We ran transition-state theory on PBEsol on one adsorbed Al atom at an A-type step (square microfacet) of Al(111) with an alternating Al–Ti step edge (remark: the same calculation in r2SCAN+rVV10 missed its lab check on barriers; probably depends on the cell's size; the added element's arrangement is assumed; the prefactor is assumed, and may be tenfold off) and found that its single-path rate of adatom descent at the step via atomic exchange at 25 °C is 1.5e+11 s⁻¹ and its single-path rate of adatom descent at the step via atomic exchange at 100 °C is 3.3e+11 s⁻¹.
When polar orthorhombic HfO2 (space group 29) with cation-site Sr at 6.25% and compensating O vacancies on 3.12% of the O sublattice (ε = -2% (biaxial), (111) film, Hf30Sr2O62 SQS supercell, uniform P reversal, oxygen moving across the cation planes via a Pbcm structure) is calculated with PBEsol (remark: the same calculation in r2SCAN+rVV10 missed its lab check; real films switch at far lower fields), the theoretical intrinsic coercivity from the steepest slope of the polarization-reversal path, forward is 16.1 MV/cm and the ideal coercive field from the steepest point of the switching energy profile, backward is 18.9 MV/cm.
We ran r2SCAN on Au replacing Y in YAl3N4 [No. 8] (alloy with ordered site occupancies) and found that its QTAIM charge of the Au atom with the defect in the +2 charge state is -0.07 e, its QTAIM charge of the Au atom with the defect in the 0 charge state is 0.42 e, its QTAIM charge of the Au atom with the defect in the -1 charge state is 0.23 e and its QTAIM charge of the Au atom with the defect in the -2 charge state is -0.04 e.
When an O atom (bonded to 1 In and 2 Ga; to 2 Ga without the defect; 3.53 Å from the defect) at an O vacancy (charge +2; the missing O was bonded to 1 In and 2 Ga; nearest metals Ga at 2.5 Å, In at 2.7 Å, In at 3.4 Å, Ga at 3.6 Å and Ga at 3.7 Å) in amorphous In-Ga oxide (In:Ga = 1:5) is calculated with HSE06 on r2SCAN geometries (remark: such values missed their lab check; a learned potential made the glass; includes a lasting rearrangement of the glass), the ¹⁷O C_Q is 5.33 MHz.
When Se replacing As in GaAs (ground-state configuration in each charge state) is calculated with r2SCAN, the V_rel (q = +1, EF = VBM) is 4.4 Å³, the relaxation volume in charge state +1 with the Fermi level at the conduction band minimum is 22.1 Å³, the strain derivative of the defect formation energy, dE_f/dε, for biaxial tension in the (001) plane, q = +1, EF at the VBM is -23 meV/% and the dE_f/dε (uniaxial stress ∥ [110], tensile ε > 0, q = +1, EF = E_VBM) is -11 meV/%.
When an H that isn't a hydroxyl's at an O vacancy holding one H (charge 0; with one electron trapped on metals) in a-InGaZnO (In:Ga:Zn = 1:3:2) is calculated with HSE06 on r2SCAN geometries (remark: not checked against measurements; a learned potential made the glass; such forms are almost never the stable ones; some sites may ionize in a larger cell; some sites have a separate and much higher structure than the next lower charge's), the mean ¹H A_iso over 23 sites is 59 MHz, the lowest isotropic hyperfine constant of ¹H across 23 sites is 1.0 MHz, the isotropic ¹H HFCC (max. of 23 sites) is 220 MHz, the 1σ dispersion in the isotropic part of the ¹H hyperfine tensor over 23 sites is 65 MHz and the a_iso(¹H), mean of 6 sites with 2 Ga bonded is 39 MHz.
We ran PBEsol on r2SCAN+rVV10 geometries on a slab model of the orthorhombic Pca21 ZrO2 (100) surface (free-standing, 6 cation layers) (polar axis c, unpassivated 1×2 cell, 1 Ce replacing Zr in a 51 Å² cell, dopants at mid-thickness) (remark: not checked against measurements; the doped film is only metastable) and found that its E_sol(Ce) per Ce, fluorite CeO2 absorbed, monoclinic ZrO2 expelled is 0.521 eV per Ce and its magnitude of the dopant-induced change in the vacuum potential step across the slab is 0.05 eV.
When Ir on Zr's site in monoclinic ZrO2 [P21/c] (charge +2, spin 3/2, about C1 symmetry, nucleus: Zr with 7 O at 2.04 to 2.25 Å, 3.23 Å from the atom with the most spin) is calculated with DD-PBE0 on HSE06 geometries, the atomic spin population (Voronoi partitioning) is 0.000 electrons.